Task: estimate the PET-OMat-S (machine-learned potential) result for an aluminum atom occupying a zinc lattice site (next to 4 Au, 4 Ir and 6 Zn) in Ir$_2$AuZn$_3$ (P4/mmm) (1 in 12).
Answer: substitution energy -1.19 eV